| compound | symmetry | theory | calculated G0W0+SOC direct band gap [eV] | smallest vertical gap minus band gap by single-shot GW including spin-orbit effects [eV] |
|---|---|---|---|---|
| rhombohedral Bi6 O12 Te1 | #148 | G0W0@r2SCAN (with r2SCAN's spin-orbit coupling added) | 3.80 | 0.24 |
| orthorhombic O7 Sr3 Zr2 | #63 | G0W0@r2SCAN (with r2SCAN's spin-orbit coupling added) | 5.84 | 0.10 |
| elpasolite (K2NaAlF6) | - | G0W0@r2SCAN | 12.38 | 0.00 |
| InPS4 | I-4 | G0W0@r2SCAN (with r2SCAN's spin-orbit coupling added) | 4.13 | 0.17 |
| YAG (Y3Al5O12) | Ia-3d | G0W0@r2SCAN (with r2SCAN's spin-orbit coupling added) | 7.41 | 0.00 |
| orthorhombic Hg2 I1 P1 | #51 | G0W0@r2SCAN (with r2SCAN's spin-orbit coupling added) | 1.88 | 0.00 |
| hexagonal S1 Se1 W1 | #187 | G0W0@r2SCAN (with r2SCAN's spin-orbit coupling added) | 1.11 | 0.00 |
| CaFe2O4-type BaLa2O4 | - | G0W0@r2SCAN (with r2SCAN's spin-orbit coupling added) | 5.11 | 0.09 |
| CaY2Te4 | P2/m | G0W0@r2SCAN (with r2SCAN's spin-orbit coupling added) | 1.53 | 0.00 |
| calcite-type AlBO3 | R-3c | G0W0@r2SCAN | 9.58 | 0.13 |
| monoclinic ordered Sr0.5Ca0.5O2 | #12 | G0W0@r2SCAN (with r2SCAN's spin-orbit coupling added) | 6.26 | 0.00 |
| triclinic O8 P2 Sr1 Zr1 | #2 | G0W0@r2SCAN (with r2SCAN's spin-orbit coupling added) | 7.54 | 0.08 |
| P | C2/m | G0W0@r2SCAN | 4.64 | 0.37 |
| chalcopyrite AgInTe2 | - | G0W0@r2SCAN (with r2SCAN's spin-orbit coupling added) | 0.81 | 0.00 |
| monoclinic O4 P1 Sb1 | #11 | G0W0@r2SCAN (with r2SCAN's spin-orbit coupling added) | 7.00 | 0.38 |
| Zn3Te2Se | Cc | G0W0@r2SCAN (with r2SCAN's spin-orbit coupling added) | 2.28 | 0.00 |
| schiavinatoite (NbBO4) | - | G0W0@r2SCAN (with r2SCAN's spin-orbit coupling added) | 4.35 | 0.00 |
| trigonal ordered CdSe0.8S0.2 | #156 | G0W0@r2SCAN (with r2SCAN's spin-orbit coupling added) | 1.68 | 0.00 |
| orthorhombic Hf2 La2 O7 | #36 | G0W0@r2SCAN (with r2SCAN's spin-orbit coupling added) | 6.75 | 0.00 |
| orthorhombic Ca3 Hf2 O7 | #63 | G0W0@r2SCAN (with r2SCAN's spin-orbit coupling added) | 6.23 | 0.00 |
| monoclinic As5 La1 O9 | #8 | G0W0@r2SCAN (with r2SCAN's spin-orbit coupling added) | 3.57 | 0.05 |
| orthorhombic As1 In1 Se3 | #36 | G0W0@r2SCAN (with r2SCAN's spin-orbit coupling added) | 1.41 | 0.37 |
| CuPt-ordered In0.5Ga0.5P | #160 | G0W0@r2SCAN (with r2SCAN's spin-orbit coupling added) | 1.61 | 0.00 |
| Pb3O4 | Pbam | G0W0@r2SCAN (with r2SCAN's spin-orbit coupling added) | 2.45 | 0.35 |